GGA-PBEsol gives Ta2NbTe6 [C2/m] an enthalpy of formation of -0.4 eV/atom.

MACE-MPA-0 (machine-learned potential) predicts that Mn3Fe3SbP2 [P-6] has an enthalpy of formation of -0.3 eV/atom.

PET-OMat-S+D3(BJ) (machine-learned potential) predicts that Al2GaInP4 [Pm, monoclinic] has an enthalpy of formation of -0.4 eV/atom.

PET-OMat-S (machine-learned potential) gives triclinic ZnCdSn<sub>2</sub>As<sub>2</sub>P<sub>2</sub> [P1, #1] an enthalpy of formation of -0.1 eV/atom.